Calculated properties

Formula, Space group, Case, Method, Result
SrZn5, P6/mmm, -, r2SCAN, density of electronic states g(E) within roughly 0.2 eV on either side of the Fermi level 0.328 states/eV per atom
ZnIrTa, Imm2, using the TaIrAu cell parameters, SOGGA, "density of electronic states g(E) within roughly 0.2 eV on either side of the Fermi level 0.756 states/eV per atom; average Fermi velocity 3.561 10⁵ m/s; polarization-averaged intraband plasma energy 4.369 eV; bulk resistivity × MFP, directional mean 10.65 10⁻¹⁶ Ω m²"